Computed values

According to DFT-r2SCAN, Ca<sub>3</sub>Ni<sub>6</sub>Pd<sub>2</sub>Pt (space group R-3m, no. 166) has a formation energy of -0.34 eV per atom. At the DFT-r2SCAN level, La<sub>4</sub>IrSn<sub>8</sub> (space group Pmm2, no. 25) shows a formation energy of -0.71 eV per atom.